We ran PBEsol on HSE06 geometries on a Si vacancy (charge 0; 6.7 Å into the Si from the interface; nearest its centre are Si at 2.0 Å, Si at 2.0 Å and Si at 2.1 Å) in a stack of SiO2/Si(110) (remark: atoms' shifts narrowly missed their lab check; one small model of the interface) and found that its defect-induced initial-state Si 2p binding-energy shift for one atom 2.0 Å from the defect center (lower-valued of 2 site types at that distance) is 0.41 eV, its initial-state ΔBE(Si 2p) due to the defect (single atom, higher ΔBE of 2 site types 2.0 Å from defect center) is 0.61 eV, its defect-induced initial-state Si 2p binding-energy shift averaged over 2 atoms 2.1 Å from the defect center is 0.42 eV, its defect-induced initial-state Si 2p binding-energy shift for one atom 3.5 Å from the defect center (lower-valued of 2 site types at that distance) is 0.21 eV, its defect-induced ΔEB(Si 2p) (initial state, averaged over 2 atoms 3.5 Å from the defect center, higher of 2 distinct values there) is 0.28 eV and its defect-induced initial-state Si 2p CLS of a single atom at 3.6 Å from the centre of the defect is 0.25 eV.